[HSEsol] germanium ditelluride (GeTe2) in I-42d: enthalpy of formation = -0.03 eV atom⁻¹